Computed values

wurtzite AlN with 4.17% Mg and 4.17% Zr on the cation sublattice (stress-free, Al₄₄Mg₂Zr₂N₄₈ SQS supercell, one configuration) was studied in LDA, where its static dielectric constant perpendicular to c at fixed strain equals 8.45 and its static dielectric constant along c at fixed strain equals 10.41.